DFT results

* Ni2PtO4 (No. 91): r2SCAN+U maximum magnetic moment on an individual atom 1.67 μB, saturation magnetisation μ_0M_s 0.00 T, energy of the lowest non-ferromagnetic order relative to the ferromagnetic state -34 meV per magnetic atom
* Ni3Pt4 (No. 139), compare: mixture: PBEsol against the same mixture relaxed again PBEsol energy relative to the mixture of competing phases 0.0 meV per atom
* ZrTi2Mn3 (No. 160), (12-32)-oriented surface: r2SCAN meta-GGA surface energy σ 1.9 J/m^2
* Fe8N (I4/mmm): r2SCAN meta-GGA bulk modulus 191 GPa
* Nb2Tc (No. 139), (1 0 5)-oriented surface: r2SCAN meta-GGA E_vac − E_F 4.1 eV
* Mn2BeAl (No. 216): OFR2 total magnetic moment per atom 0.0 μ_B/atom
* YZrO2N (No. 73): r2SCAN meta-GGA enthalpy of formation -3.1 eV/atom
* Zr7C2 (No. 160): r2SCAN meta-GGA density 6.25 g/cc, signed distance to the hull of all other phases (positive above) 20 meV per atom, E_coh per atom 6.59 eV/atom, density of states at the Fermi level 0.47 per eV per atom